DFT results

- Hf4VFe5 (P4/mmm): r²SCAN ε_2 at 0.5 eV excluding the intraband (Drude) term 71, ε_2 at 0.75 eV excluding the intraband (Drude) term 40, ε_2 at 1 eV excluding the intraband (Drude) term 27, ε_2 at 1.25 eV excluding the intraband (Drude) term 28, ε_2 at 1.5 eV excluding the intraband (Drude) term 22, ε_2 at 2 eV excluding the intraband (Drude) term 21
- cubic PdInSn (F-43m): r²SCAN ε_2 at 0.5 eV excluding the intraband (Drude) term 26, ε_2 at 0.75 eV excluding the intraband (Drude) term 19, ε_2 at 1 eV excluding the intraband (Drude) term 17, ε_2 at 1.25 eV excluding the intraband (Drude) term 16, ε_2 at 1.5 eV excluding the intraband (Drude) term 15, ε_2 at 2 eV excluding the intraband (Drude) term 26